Computed values

formula & case & functional & remark & minimum approach distance at an energy of 1 eV [Å] & minimum approach distance at an energy of 3 eV [Å] & minimum approach distance at an energy of 10 eV [Å] & minimum approach distance at an energy of 30 eV [Å] & minimum approach distance at an energy of 100 eV [Å] & minimum approach distance at an energy of 1000 eV [Å] \\
\hline
two-atom system of uncharged Mg and Sn in free space & lowest electronic state found, head-on collision, by centre-of-mass energy & scalar-relativistic CCSD(T) & not checked against measurements & 2.119 & 1.929 & 1.624 & 1.310 & 1.011 & 0.523 \\